First-principles data

ZrTi₂Al (#123) by r²SCAN -> Fermi-level DOS projected onto Zr 4d orbitals (per eV per Zr atom) 0.66, Fermi-level DOS projected onto Ti 3d orbitals (per eV per Ti atom) 0.61, Fermi-level DOS projected onto Al 3p orbitals (per eV per Al atom) 0.15
LaMnSi2 (Pnma) by r²SCAN -> Fermi-level DOS projected onto La 5d orbitals (per eV per La atom) 0.48, Fermi-level DOS projected onto La 4f orbitals (per eV per La atom) 0.072, Fermi-level DOS projected onto Mn 3d orbitals (per eV per Mn atom) 0.66, Fermi-level DOS projected onto Si 3p orbitals (per eV per Si atom) 0.17
MgHg4Te5 (P3m1) by r²SCAN+rVV10 -> Fermi-level DOS projected onto Hg 5d orbitals (per eV per Hg atom) 0.001, Fermi-level DOS projected onto Te 5s orbitals (per eV per Te atom) 0.00, Fermi-level DOS projected onto Te 5p orbitals (per eV per Te atom) 0.007
Pd₅Ag₅Au₂ (#12) by r²SCAN -> Fermi-level DOS projected onto Pd 4d orbitals (per eV per Pd atom) 0.37, Fermi-level DOS projected onto Ag 4d orbitals (per eV per Ag atom) 0.046, Fermi-level DOS projected onto Au 5d orbitals (per eV per Au atom) 0.077
TiCu2Al3 (Cmmm) by r²SCAN -> Fermi-level DOS projected onto Ti 3d orbitals (per eV per Ti atom) 1.51, Fermi-level DOS projected onto Cu 3d orbitals (per eV per Cu atom) 0.14, Fermi-level DOS projected onto Al 3p orbitals (per eV per Al atom) 0.26
ScZr₅Ga₃ (#193) by r²SCAN -> Fermi-level DOS projected onto Sc 3d orbitals (per eV per Sc atom) 0.62, Fermi-level DOS projected onto Zr 4d orbitals (per eV per Zr atom) 1.07, Fermi-level DOS projected onto Ga 4s orbitals (per eV per Ga atom) 0.021, Fermi-level DOS projected onto Ga 4p orbitals (per eV per Ga atom) 0.19
Ag₆AsCl₁₂ (#148) by r²SCAN+rVV10 -> Fermi-level DOS projected onto Ag 4d orbitals (per eV per Ag atom) 0.39, Fermi-level DOS projected onto As 4s orbitals (per eV per As atom) 0.048, Fermi-level DOS projected onto As 4p orbitals (per eV per As atom) 0.009, Fermi-level DOS projected onto Cl 3p orbitals (per eV per Cl atom) 0.29
LaScGa (#62) by r²SCAN -> Fermi-level DOS projected onto La 5d orbitals (per eV per La atom) 0.16, Fermi-level DOS projected onto La 4f orbitals (per eV per La atom) 0.015, Fermi-level DOS projected onto Sc 3d orbitals (per eV per Sc atom) 0.17, Fermi-level DOS projected onto Ga 4s orbitals (per eV per Ga atom) 0.002, Fermi-level DOS projected onto Ga 4p orbitals (per eV per Ga atom) 0.041